DFT results

[DFT (PBEsol)] (110) Ni2CuAl surface (No. 47), 4.1 Å slab: surface energy = 1.89 J/m2